Calculated properties

Formula, Space group, Functional, Calculated energy gap [eV]
Cu₂BI₅, #5, HSE06, 2.98